formula	case	functional	remark	shortest N_ads–Hf_surf bond distance [Å]	shortest Sn_ads–O_surf bond distance [Å]	min. d(H···N), H-bond with surface O-H as the donor [Å]	largest change in Sn-N bond length on adsorption [Å]	largest change in C-N bond length on adsorption [Å]	largest change in C-H bond length on adsorption [Å]
Sn(NMe2)4 adsorbed on hydroxylated monoclinic HfO2(-111), with 2.3 terminal OH, 2.3 bridging OH and 2.3 H2O per nm²	coverage 0.76 per nm², intact	r2SCAN+rVV10	at best metastable, as a reacted form is lower in r2SCAN+rVV10; a bond of the surface opens	2.37	2.43	1.85	0.152	0.031	-0.017